1. Ba4SbBr5 in C2/m: PBEsol average electron effective mass 0.70 m₀
2. tetragonal CuMn2InSe4 in I-42m, Mn_{Se}×, 32-atom supercell: r2SCAN (remark: doubtful: the moment doesn't fit the electron count, so bands are partly filled on this k-mesh) calculated energy separation between the highest filled and lowest empty states 0.000 eV
3. orthorhombic MoAlB4 in Immm, S_{B}, 1 out of 16: PBEsol (remark: doubtful: this method may have relaxed the cell to another structure than the given one) density of states N(E) averaged over approximately EF ± 0.4 eV 0.303 states/eV per atom
4. Nb3MnS6 in P6322, Cd substituting for Mn, 1 in 4: OFR2 density of states N(E) averaged over approximately EF ± 0.4 eV 0.372 states/eV per atom, spin polarisation in the vicinity of the Fermi level 39.13 %, net spin magnetisation per cell 12.42 μ_B, maximum local spin moment 4.073 μ_B